DFT results

We ran PBEsol ΔSCF on r²SCAN+rVV10 geometries on a surface Pt atom (bonded to 9 Pt, and to C of the adsorbate; 1.0 Å below the adsorbate-free surface's top heavy atom; one of 2 alike) beside the adsorbed product of the step Pt(MeCp)Me3 → C9H15Pt* + H* (Pt(MeCp)Me3 dissociates at a C-H bond of the ring's methyl) on Pt(111)-(2×2) with 0.25 ML of O in fcc sites (adsorption density 0.94 nm⁻²) (remark: its lab check passed, but had no case like this; the program warned about the relaxation's electronic state; the product may have lower forms) and found that its core-level Pt 4f7/2 binding energy (from the Fermi level, calibrated to one measured line) is 71.16 eV and its core-level Pt 4f7/2 binding-energy shift (relative to the substrate's own line) is 0.10 eV.